First-principles data

N on C's site with added H near the interface of nitrided SiO2 on the polar faces of 4H-SiC, 6.4 Å into the 4H-SiC from interface 1 (4H-SiC Si face (0001), SiO2 nitrided) by HISS (remark: one site in one model; a metastable level in HSE06; the passivant doesn't stay bonded at the defect; its depth differs with its charge; the same calculation in HSE06 missed its lab check) => transition level above valence band of 4H-SiC (+2/+1) 2.24 eV